First-principles data

## antiferrodistortive SrTiO₃, Cr replacing Ti, charge +1, spin 1/2, about C1 symmetry, nucleus: Ti with 6 O at 1.83 to 2.09 Å, 3.94 Å from the atom with the most spin
PBEsol on HSE06 geometries results
remark: some of the distortion may be the host's own
net spin within the atom's Voronoi cell: 0.004 electrons

## initially bare α-Al2O3(0001), after replacing 7.3 O per nm² by S, reaction O(surface) + 1/2 S2(g) → S(surface) + 1/2 O2(g), simulation cell with a 1.37 nm² cross-section parallel to the surface
rev-vdW-DF2//r2SCAN+rVV10 results
remark: not checked against measurements; a rebuilt layer, which a real surface needn't reach
average ΔE of reaction over the coverage range from zero to the present coverage: 2.23 eV

## gas-phase reaction Ti(tBu)(OMe)3 → Ti(OMe)3 + tBu
a collision-limit estimate on r2SCAN-D4//PBE0-D3(BJ) results
remark: not checked against measurements
upper-limit estimate of log10(k∞ / s⁻¹) at T = 200 °C: -1.1
upper-limit estimate of log10(k∞ / s⁻¹) at T = 300 °C: 2.7
upper-limit estimate of log10(k∞ / s⁻¹) at T = 400 °C: 5.4

## Cu₃Al (Pmmn, #59), isolated [100] nanowire with a diameter of 0.76 nm, made, a shorter than b, 16 atoms per repeat, as Al₄Cu₁₂, 300 K, current along the wire
RPBE on rescaled r2SCAN geometries results
remark: not checked against measurements
ballistic conductance Gb: 5.22 G₀
ballistic electrical conductance divided by cross-section area: 0.841 ×10¹⁵ S/m²
ratio of ballistic conductance per cross-sectional area to that of the bulk: 0.830
ratio of electrical conductivity to that of the bulk for a common constant relaxation time: 0.746